HfZr3CN3 (Pm-3m) was studied in vdW-DF-C09, where its electronic DOS in a window of about ±0.4 eV centered on the Fermi energy equals 0.305 states/eV per atom.